At the RPBE level, SiC in F$\bar{4}$3m (uniaxial deformation normal to the (100) planes, Poisson effect suppressed) (remark: not checked against measurements; in r2SCAN an instability sets in before the peak) shows an ideal strength in uniaxial strain (first peak of the true stress) of 83.3 GPa and an engineering tensile strain at the peak stress of 33 %.